Crystal	Space group	Case	Method	Remark	Result	measured
ScNbCN	P3̄m1	superlattice with 4/4 periodicity	PET-OMat-S (machine-learned potential)	-	volume 11.5 Å³ per atom	-
CaCe₃S₄	Cmmm	-	TM	-	largest spin moment on one atom 0.890 μB	-
Mo₂Ni₃Pt₃	R3̄m	superlattice with 2/2 periodicity	DFT-r2SCAN	doubtful: it includes the strain energy of another functional's geometry	formation energy 0.03 eV per atom	-
NbSeS	R3m	superlattice with 1/1 periodicity	r²SCAN+D3(BJ)	-	volume 21.0 Å³ per atom	-
CaCuAuSn2	P2/m	1 + 1 superlattice	DFT-HSE06	-	formation energy -0.42 eV per atom	-
CuTlSe2	I-42d	-	DFT-PBEsol	-	formation energy -0.20 eV per atom	formation enthalpy = -97.2 kJ/mol (298 K, EMF)
ZnCdSb2P2	Pm	1 + 1 superlattice	AM05	-	volume 21.2 Å³ per atom	-
BaSrMg₆Ag₄	Pmmm	superlattice with 1/1 periodicity	DFT-r2SCAN	-	mean distance from Ba to its 18 nearest neighbours 3.750 Å	-